Calculated properties

rev-vdW-DF2 predicts that the (100) surface of Cu2Sb-type MnAlGe (space group P4/nmm) (9.7 Å film) has a DOS within ~0.2 eV of EF of 0.569 states/eV per atom, a spin polarization ratio near the Fermi energy of -12.16 % and a maximum local spin moment of 2.648 μB. GGA-PBEsol gives Au₃Mg₂ (space group P3̄m1, #164) a DOS within ~0.2 eV of EF of 0.342 states/eV per atom.